First-principles data

[r2SCAN on r2SCAN+rVV10 geometries] bare Pd(111), surface Pd atom (bonded to 9 Pd, and to Si of the adsorbate; level with the adsorbate-free surface's top heavy atom) beside reacted SiH4 (split into SiH (on Pd) and 3 × H (on Pd)), coverage 0.95 per nm² (remark: other products may be lower): Bader effective charge of palladium in the ground state = -0.40 e, Bader charge of Pd with the core hole (hole charge included) = -0.13 e
[r2SCAN] Ti2AlC (space group P63/mmc), Pd on Al's site: partial charge on palladium from Bader analysis = -1.65 e, μ(Pd) = 0.08 μB, trace of the relaxation volume tensor = -1.2 Å³, closest Pd-Ti contact = 2.88 Å, closest Pd-Al contact = 2.97 Å